Simulation summary

Calculations on NaMg2AlSe4 [I-42m] with OFR2 (remark: doubtful) yield a hole effective mass (harmonic mean over directions) of 1.713 m₀.

With r²SCAN, we obtain for HfSiO4 [I41md] a hole effective mass (harmonic mean over directions) of 1.728 m₀.

Calculations on Ca2 O2 Sb2 Se3 [#12] with SCAN yield a hole effective mass (harmonic mean over directions) of 0.224 m₀.

Calculations on Ge1 Hg2 O6 Si1 [#148] with r²SCAN yield a hole effective mass (harmonic mean over directions) of 2.116 m₀, an optical transition energy (median) of 9.040 eV and an excess enthalpy over a mechanical mixture of R-3c HgGeO3 and R-3c HgSiO3 of -1.230 meV/atom.

With rVV10, we obtain for a free-standing 2D crystal of Sb6 Se4 Te5 [#12] (1-layer slab) a hole effective mass (harmonic mean over directions) of 0.326 m₀.

Calculations on Ga4PAs2Sb [I-4] with mTASK yield a hole effective mass (harmonic mean over directions) of 0.148 m₀.

Calculations on S1 Se3 Si8 [#8] with BEEF-vdW (remark: doubtful: the gap is so narrow that the bands may be inverted) yield a hole effective mass (harmonic mean over directions) of 0.328 m₀.

With GGA-PBEsol, we obtain for a sheet of HfZr3S8 [P2/m] (1 layer) a hole effective mass (harmonic mean over directions) of 0.245 m₀.

Calculations on Re2 S1 Se2 Te1 [#2] with LAK yield a hole effective mass (harmonic mean over directions) of 0.922 m₀.

With v2-sregTM, we obtain for PdN2O6 [P21/c] (remark: doubtful) a hole effective mass (harmonic mean over directions) of 3.503 m₀.

Calculations on AgHg2GaSe4 [I-42m] with HSE yield a hole effective mass (harmonic mean over directions) of 0.182 m₀.

With r²SCAN, we obtain for Ag2 Ca2 La1 Te6 Y1 [#12] a hole effective mass (harmonic mean over directions) of 0.505 m₀, a Hill-averaged shear modulus GH of 18.43 GPa, a Young's modulus E in the Hill approximation of 47.57 GPa, an excess enthalpy over a mechanical mixture of Cmcm CaLaAgTe3 and Cmcm CaYAgTe3 of -2.099 meV/atom, a νH of 0.291 and a longitudinal sound speed in the polycrystalline material of 3.297 km s⁻¹.